GGA-PBE predicts that B3CTi4 in #6 (biaxially strained by +1.6% in the (001) plane) has a density of states within about 0.2 eV of the Fermi level of 0.489 states/eV per atom, an energy relative to the unstrained cell of 7.770 meV/atom and a mean in-plane stress, positive in tension of 7.464 GPa.

GGA-PBEsol predicts that AlAuBi2Se5 in #156 (fixed Y2AuAlSe5 cell) (remark: doubtful) has a density of states within about 0.2 eV of the Fermi level of 0.144 states/eV per atom.

DFT-LDA predicts that GaLi2Rh in #216 (biaxially strained by +1.5% in the (001) plane) has a density of states within about 0.2 eV of the Fermi level of 0.330 states/eV per atom and a mean Fermi velocity of 7.687 10⁵ m/s.

GGA-PBE gives Ru2Ni2SiGe in P3m1 (on the lattice of Co2Ni2SiGe) a density of states within about 0.2 eV of the Fermi level of 0.656 states/eV per atom.

GGA-PBE gives Ba3CaAs2O in P4/mmm (on the lattice of Ba3CaP2O) a density of states within about 0.2 eV of the Fermi level of 0.216 states/eV per atom.

GGA-PBEsol predicts that MnSe2Zn in #187 (remark: doubtful) has a density of states within about 0.2 eV of the Fermi level of 0.191 states/eV per atom and a spin polarisation near the Fermi level of 6.80 %.

GGA-PBEsol gives SrCaTa2O6 in Imm2 a density of states within about 0.2 eV of the Fermi level of 0.274 states/eV per atom.

GGA-PBEsol predicts that CaInAs in P63/mmc (remark: doubtful) has a density of states within about 0.2 eV of the Fermi level of 0.516 states/eV per atom.

GGA-PBEsol gives O6RuSnSr2 in #87 (+1.5% uniaxial strain parallel to [110]) a density of states within about 0.2 eV of the Fermi level of 0.481 states/eV per atom, a spin polarisation near the Fermi level of -99.52 %, a largest spin moment on one atom of 1.379 μB, an energy relative to the unstrained cell of 1.746 meV/atom and a uniaxial stress, positive in tension of 3.170 GPa.

PBEsol+D3(BJ) predicts that AlAuHgO4 in #160 has a density of states within about 0.2 eV of the Fermi level of 0.309 states/eV per atom.

GGA-PBEsol gives BaHfO2 in #160 (remark: doubtful) a density of states within about 0.2 eV of the Fermi level of 0.252 states/eV per atom.

PBE+D3(BJ) gives AsAuClSb in #156 a density of states within about 0.2 eV of the Fermi level of 0.409 states/eV per atom.

GGA-PBEsol predicts that hexagonal close-packed Os has a density of states within about 0.2 eV of the Fermi level of 0.592 states/eV per atom and a mean Fermi velocity of 7.995 10⁵ m/s.

PBE+D3(BJ) predicts that Sb in #229 has a density of states within about 0.2 eV of the Fermi level of 0.598 states/eV per atom, a mean Fermi velocity of 14.65 10⁵ m/s, a shear modulus (Hill average) of 25.44 GPa, a Young's modulus (Hill average) of 67.61 GPa, a Poisson's ratio (Hill average) of 0.329 and a longitudinal speed of sound in a polycrystal of 3.622 km/s. Experimentally, Sb (R-3m) has a Young's modulus of 77.9 GPa (298 K), a Poisson's ratio of 0.33 (293 K) and a longitudinal speed of sound of 3.4 km/s. Experimentally, Sb (trigonal, R-3m) has a shear modulus of 20 GPa.

AM05 gives MnP-type GeNi (biaxially strained by +0.75% in the (001) plane) a density of states within about 0.2 eV of the Fermi level of 0.297 states/eV per atom.

r²SCAN gives PbSnPF in Amm2 (at 4 GPa) a density of states within about 0.2 eV of the Fermi level of 0.220 states/eV per atom and a mean Fermi velocity of 5.865 10⁵ m/s.